DFT results

r²SCAN ΔSCF predicts that the B_Si–Naᵢ complex in diamond cubic silicon (charge 0, atom: Na with 1 B at 2.36 Å and 9 Si at 2.48 to 2.77 Å, part of the defect) (remark: such values missed their lab check, which had only other elements; one k-point can split like atoms by about 0.3 eV) has a Na 1s core-level binding energy shift relative to interstitial Na in charge state +1 of -0.62 eV, an initial-state Na 1s binding-energy shift with respect to the Na interstitial with charge +1 of -0.62 eV and a final-state screening term in ΔE_B(Na 1s) relative to Na_i(q = +1) of 0.00 eV.
HSE06 ΔSCF on r²SCAN geometries gives the Na_Zn–S_O complex in zincite (zinc oxide) (charge +3, atom: Na with 6 O at 2.17 to 2.51 Å, 4 Zn at 2.64 to 2.77 Å and 1 S at 2.65 Å, part of the defect) (remark: such values missed their lab check, which had only other elements) a Na 1s BE shift referenced to the sodium-on-zinc defect with charge -1 of 3.01 eV.
HSE06 ΔSCF on r²SCAN geometries predicts that C on Si's site next to interstitial Na in alpha-quartz SiO2 (P3221) (charge +1, atom: Na with 6 O at 2.18 to 2.49 Å and 1 C at 2.72 Å, part of the defect) (remark: such values missed their lab check, which had only other elements) has a Na 1s core-level binding energy shift relative to interstitial Na in charge state +1 of -0.16 eV.